Calculated properties

[DFT-r2SCAN] cubic PdIrSr6Ba2 (Fm-3m), 193Ir Mössbauer spectroscopy: QS(Ir) = 0.00 mm/s
[r2SCAN+U+rVV10] triclinic WTeCl9 (P-1): effective hole mass along a direction tilted 7° from the normal to the b–c plane = 2.6 m0, hole mass 8° off the c-axis = 5.2 m0, effective hole mass at 4 degrees from the direction perpendicular to the a–c plane = 7.9 m0
[DFT-r2SCAN] tetragonal InZnLa2 (P4/mmm): La-5d N(E_F) per eV per La atom = 1.05, La-4f N(E_F) per eV per La atom = 0.11, Zn-3d N(E_F) per eV per Zn atom = 0.014, In-5s N(E_F) per eV per In atom = 0.038, In-5p N(E_F) per eV per In atom = 0.58
[r2SCAN+rVV10] triclinic C10H10O2 (P-1): C44 = 4.7 GPa, C55 = 14.0 GPa, C66 = 4.3 GPa, C14 = -4.0 GPa, C15 = 0.8 GPa, C16 = 0.1 GPa
[DFT-r2SCAN] tetragonal PtCaSr2Ba (P4/mmm): Ba 5p orbital occupancy per atom = 6.0, occupied Ba 5p band center relative to the Fermi level = -14.85 eV, Pt 5d orbital occupancy per atom = 9.6, occupied Pt 5d band center relative to the Fermi level = -2.86 eV
[DFT-r2SCAN] orthorhombic RhLa4Ge3 (Pmm2): mass density = 6.95 g/cc
[r2SCAN+rVV10] monoclinic Cd2NaRbCl6 (C2/c): mean Bader effective charge Q_B of Rb = 0.86 e, mean Bader effective charge Q_B of Na = 0.89 e, mean Bader effective charge Q_B of Cd = 1.18 e, mean Bader effective charge Q_B of Cl = -0.69 e
[r2SCAN+rVV10] tetragonal In5AgSe4S4 (P-42m): shear modulus μ = 14.9 GPa, Young modulus = 39.1 GPa, Poisson's coefficient ν = 0.31, mass density = 4.99 g/cc, B = 33.6 GPa, universal elastic anisotropy index = 1.4
[DFT-r2SCAN] hexagonal GaAuZr4N2 (P-6m2): magnitude of e²qQ/h at the N site = 0.220 MHz, highest zero-field quadrupole resonance frequency of the N nuclei = 0.165 MHz
[DFT-r2SCAN] tetragonal Sc4Sb2O (I4/mmm): heat of formation = -1.57 eV per atom
[DFT-r2SCAN] tetragonal AlCu3Pt12 (P4/mmm): DOS(E_F) (with SOC) = 0.83 per eV per atom, binding energy per atom relative to free atoms (SOC included) = 5.07 eV per atom
[DFT-r2SCAN] tetragonal MgSrB12 (P4/mmm): heat of formation = -0.28 eV per atom
[r2SCAN shifted to the HSE06 gap] tetragonal NiSrOS (P4/nmm): long-wavelength refractive index = 2.13, high-frequency dielectric constant = 4.54, RI at 589 nm = 2.20, optical anisotropy Δn in the long-wavelength limit = 0.015, birefringence Δn at 589 nm = 0.025, direct absorption onset at α = 1 μm⁻¹ = 3.31 eV
[DFT-r2SCAN] rhombohedral Ga3InLa4 (R-3m): mean Bader atomic volume of lanthanum = 25.2 Å³, mean Bader atomic volume of indium = 32.9 Å³, mean Bader atomic volume of gallium = 29.7 Å³
[DFT-r2SCAN] orthorhombic Cu4La3 (Cmcm): mean Bader effective charge Q_B of La = 1.08 e, mean Bader effective charge Q_B of Cu = -0.81 e
[r2SCAN+rVV10] tetragonal AuCa2Sb (P4/mmm): DOS at the Fermi level = 0.27 per eV per atom
[DFT-r2SCAN] monoclinic PtPdRh6 (C2/m): theoretical band gap with SOC = 0.00 eV
[r2SCAN+rVV10] monoclinic IrRh2Ba8 (C2/m): net μ_spin (SOC) = 0.26 μB per formula unit
[DFT-r2SCAN] MnFe5Co6 (Immm): saturation magnetization = 2.42 T, degree of spin polarisation at the Fermi energy = 45 %
[r2SCAN+rVV10] monoclinic PtSbS4 (C2/m): C44 = 32.6 GPa, C55 = 13.4 GPa, C66 = 8.8 GPa, C15 = -3.4 GPa, C25 = -1.9 GPa, C35 = -11.1 GPa
[DFT-r2SCAN] La3Ga5NbO14 (C2) (remark: elastically unstable): C46 = 27.2 GPa
[DFT-r2SCAN] orthorhombic GaZnCuRu (Pmmm): principal EFG component V_zz at the Ru site = -2.28 ×10²¹ V/m², (V_xx − V_yy)/V_zz at the Ru site = 0.14, magnitude of e²qQ/h at the Ru site = 25.3 MHz, highest zero-field quadrupole resonance frequency of the Ru nuclei = 7.57 MHz, principal EFG component V_zz at the Cu site = 5.05 ×10²¹ V/m², (V_xx − V_yy)/V_zz at the Cu site = 0.47
[r2SCAN+U+rVV10] monoclinic FeCdRb2Cl6 (C2/m): volume = 26.2 Å³/atom
[DFT-r2SCAN] orthorhombic BeNa2Ge2O6 (Fdd2): Ge 4s orbital occupancy per atom = 0.5, germanium 4s band centre (filled states only, valence band top at zero) = -6.98 eV, Ge 4p orbital occupancy per atom = 1.0, germanium 4p band centre (filled states only, valence band top at zero) = -3.77 eV, O 2p orbital occupancy per atom = 5.1, oxygen 2p band centre (filled states only, valence band top at zero) = -1.98 eV
[r2SCAN+U] monoclinic Tc2CoPbO8 (C2/m): magnitude of m_s(Co) with SOC = 2.49 μB, magnitude of m_s(Tc) with SOC = 0.39 μB, net μ_spin (SOC) = 1.02 μB per formula unit
[DFT-r2SCAN] monoclinic MgSnAs2O8 (C2/m): mean Bader atomic volume of magnesium = 4.9 Å³, mean Bader atomic volume of tin = 9.8 Å³, mean Bader atomic volume of arsenic = 7.7 Å³, mean Bader atomic volume of oxygen = 14.6 Å³
[DFT-r2SCAN] monoclinic Ag6Pd2Mg (C2/m): volume = 16.6 Å³/atom
[DFT-r2SCAN] trigonal Ga6Ba5F2 (P-3c1): mean Bader effective charge Q_B of Ba = 1.31 e, mean Bader effective charge Q_B of Ga = -0.80 e, mean Bader effective charge Q_B of F = -0.89 e
[DFT-r2SCAN] tetragonal Cs2BaO4 (I-42d): mean Bader effective charge Q_B of Cs = 0.83 e, mean Bader effective charge Q_B of Ba = 1.54 e, mean Bader effective charge Q_B of O = -0.80 e
[DFT-r2SCAN] tetragonal Cd4ZrMg3 (P4/mmm): optical dielectric constant (real part, 633 nm) = -5.8, imaginary permittivity ε″ at 633 nm = 24
[r2SCAN+rVV10] Sc5GeTe5 (C2/m): DOS at the Fermi level = 0.27 per eV per atom
[DFT-r2SCAN] monoclinic Ga2ZnBa2 (C2/m): Ga 4p orbital occupancy per atom = 3.0, occupied Ga 4p band center relative to the Fermi level = -1.65 eV